Computed values

## AuBaGe (P213, #198)
r2SCAN results
mean atomic volume: 28 A^3/atom

## AuKTe2 (P4/mbm, #127)
an optimally tuned hybrid with spin-orbit coupling results
calculated band-gap energy: 1.1 eV

## HgCaBr4 (C2/m, #12)
r2SCAN+rVV10 results
ΔH_f: -1.4 eV atom⁻¹

## WK2O4 (C2/m, #12)
r2SCAN results
crystal density: 4.23 g cm⁻³
signed distance to the hull of all other phases (positive above): -105 meV/atom
energy of cohesion: 5.38 eV atom⁻¹
expt.: density = 4.208 g/cm³ (monoclinic)

## Rb2PdH4 (I4/mmm)
the Bethe-Salpeter equation (on r2SCAN's bands) results
Bethe-Salpeter binding energy E_b of the first singlet exciton: 1.579 eV
energy of the first bright exciton relative to the lowest singlet exciton: 397 meV
total oscillator strength of the lowest bright exciton: 1.57 per nm³
oscillator strength of the first bright exciton along its strongest polarization direction: 4.7 per nm³
lowest-exciton singlet-triplet energy gap ΔE_ST: 529.7 meV

## ZrNBr (I-4m2, #119)
derived from perturbation theory for the dielectric response (r2SCAN) results
maximum principal refractive index n_max: 2.42
largest principal component of the Born dynamical charge on zirconium: 6.84 e

## AuKI2 (C2/m, #12)
G0W0 with spin-orbit coupling results
calculated band-gap energy: 4.5 eV

## AgLuSe2 (R3m, #160)
r2SCAN+rVV10 results
ΔH_f: -1.3 eV atom⁻¹